Simulation summary

* amorphous InGaO_x (In/Ga = 3/1), O atom (bonded to 3 In and 1 Ga at 1.90 to 2.35 Å), melt-quench model no. 8, without defects: DFT-r2SCAN (remark: such values missed their lab check; a learned potential made the glass) quadrupole coupling C_Q of ¹⁷O 1.49 MHz, field-gradient asymmetry η 0.73